First-principles data

DFT-PBEsol gives Pt diffusion in bulk hcp Ru (remark: the same calculation in r2SCAN missed its lab check) a diffusion barrier of the Pt_RuV_Ru pair of 2.51 eV.